Calculated properties

optB88-vdW predicts that In_i^0 in InN (indium-rich, 36 atoms/cell) (remark: doubtful: it includes the strain energy of another functional's geometry) has a ΔEf of 6.71 eV.